crystal  space group  system  theory  remark  result
ScAl5N6  R3, no. 146  -  PBE  without LO-TO splitting  highest phonon wavenumber at q = 0 (without LO–TO splitting) 730 1/cm
La2YLuO6  P3m1, no. 156  ordering with P3m1 symmetry, 10% of pairs unlike  BLYP  doubtful: it includes the strain energy of another functional's geometry  total energy with respect to the P3m1 configuration with 20% unlike-atom pairs -10.32 meV per atom